r²SCAN predicts that ZrPdSi3 in P2/m has a shear modulus of 69.4 GPa, a Young's modulus of 179 GPa, a Poisson ratio of 0.29, a density of 5.67 g/cm³, a hydrostatic bulk modulus of 142 GPa and a universal anisotropy index of 0.32.